Calculated properties

formula, symmetry, theory, high-frequency dielectric constant used as input to AMSET
Ba4In2Se5Te2, P4/mbm, perturbation theory (r²SCAN), 6.2
Ba3In4O9, R32, perturbation theory (r²SCAN), 4.3